Simulation summary

TS of the protolysis RuCl3F(g) + HF(g) → RuCl2F2(g) + HCl(g), quintet path / ωB97X-D3(BJ) / length of the breaking Ru–Cl bond 2.55 Å / Ru-Cl Mayer bond order (breaking bond) 0.60 / length of the breaking H–F bond 1.24 Å / H-F Mayer bond order (breaking bond) 0.34 / Ru-F distance (forming bond) 2.01 Å / Mayer bond order of the forming Ru-F bond 0.49